DFT results

Crystal  Space group  System  Theory  Remark  Result
ZrPtSe<sub>3</sub>Te  Cm, #8  -  rev-vdW-DF2  -  density of states within about 0.2 eV of the Fermi level 0.260 states/eV per atom
Ag  -  (0001) slab, ca. 10 Å thick, outermost silver exchanged for aluminum  r²SCAN  -  density of states within about 0.2 eV of the Fermi level 0.318 states/eV per atom
Li<sub>4</sub>NiPdAs<sub>4</sub>  C2/m, #12  (100) face, 12.6 Å thick film  r²SCAN  -  density of states within about 0.2 eV of the Fermi level 0.186 states/eV per atom
Ni<sub>2</sub>GeSi  Pmc2<sub>1</sub>, #26  (010) face, 5.7 Å thick film  GGA-PBEsol  -  density of states within about 0.2 eV of the Fermi level 0.630 states/eV per atom
CsCl-type MgRh  Pm-3m  (110) surface, 8.7 Å film  GGA-PBEsol  -  density of states within about 0.2 eV of the Fermi level 0.913 states/eV per atom
Ti2SiGe  C2/m  (010) surface, 7.3 Å film  GGA-PBE  -  density of states within about 0.2 eV of the Fermi level 0.872 states/eV per atom
MnP-type PdSn  -  (100) face, 12.2 Å thick film  rev-vdW-DF2  doubtful  density of states within about 0.2 eV of the Fermi level 0.374 states/eV per atom
PdNiGeSi  Pmc2<sub>1</sub>, #26  -  GGA-PBEsol  -  density of states within about 0.2 eV of the Fermi level 0.264 states/eV per atom; shear modulus (Hill average) 73.87 GPa; Young's modulus (Hill average) 192.7 GPa; Poisson's ratio (Hill average) 0.304; longitudinal speed of sound in a polycrystal 5.727 km/s; transverse speed of sound in a polycrystal 3.039 km/s
hcp Zn  -  (0001) face, 16.2 Å thick film  revPBE  -  density of states within about 0.2 eV of the Fermi level 0.202 states/eV per atom
TaNbCN  Pmm2  (010) surface, 11.0 Å film  r²SCAN  -  density of states within about 0.2 eV of the Fermi level 0.355 states/eV per atom
SrCu<sub>2</sub>O<sub>3</sub>  Cmmm, #65  (100) face, 9.8 Å thick film  r²SCAN  -  density of states within about 0.2 eV of the Fermi level 0.531 states/eV per atom
B2 ZrRu  Pm-3m  (110) surface, 4.6 Å film  GGA-PBE  -  density of states within about 0.2 eV of the Fermi level 0.684 states/eV per atom
LiNiP  P4/nmm, #129  (100) face, 5.6 Å thick film  GGA-PBE  -  density of states within about 0.2 eV of the Fermi level 0.427 states/eV per atom
Ag<sub>2</sub>CuAl<sub>2</sub>  -  (001) slab, approximately 9 Å in thickness, {110}-oriented in the parent tetragonal frame, nickel in place of the outermost silver  LDA (VWN)  -  density of states within about 0.2 eV of the Fermi level 0.361 states/eV per atom
WTiC2  -  (11-20) film, about 8 Å thick ({110} on the underlying cubic axes), with Hf for the outermost Ti  GGA-PBEsol  -  density of states within about 0.2 eV of the Fermi level 0.478 states/eV per atom
TaCo2Al  P4/mmm  -  GGA-PBEsol  -  density of states within about 0.2 eV of the Fermi level 0.720 states/eV per atom; mean Fermi velocity 3.742 10⁵ m/s
Ta<sub>2</sub>NbC<sub>3</sub>  Immm, #71  (001) face, 4.7 Å thick film  GGA-PBEsol  -  density of states within about 0.2 eV of the Fermi level 0.702 states/eV per atom
Cu<sub>2</sub>STe  P4mm, #99  -  r²SCAN  -  density of states within about 0.2 eV of the Fermi level 0.577 states/eV per atom; mean Fermi velocity 4.620 10⁵ m/s
Y<sub>2</sub>Al<sub>3</sub>As<sub>2</sub>  -  (001) slab, slab thickness of about 14 Å, surface indexed in the ordered cell  GGA-PBE  -  density of states within about 0.2 eV of the Fermi level 0.337 states/eV per atom
HfMo2Si6  C222  (001) surface, 13.0 Å film  r²SCAN  -  density of states within about 0.2 eV of the Fermi level 0.359 states/eV per atom
TaW  Cmme, #67  (010) face, 11.5 Å thick film  GGA-PBEsol  -  density of states within about 0.2 eV of the Fermi level 0.782 states/eV per atom
delta-WN  P-6m2  -  GGA-PBE  -  density of states within about 0.2 eV of the Fermi level 0.496 states/eV per atom; mean Fermi velocity 7.216 10⁵ m/s
TaNbAsP  Imm2, #44  (010) face, 6.8 Å thick film  PW91  -  density of states within about 0.2 eV of the Fermi level 0.648 states/eV per atom
AuAg3  R-3m  (11-20) surface, 4.4 Å film  GGA-PBE  doubtful: the k-mesh, or the interpolation on it, may be too coarse  density of states within about 0.2 eV of the Fermi level 0.420 states/eV per atom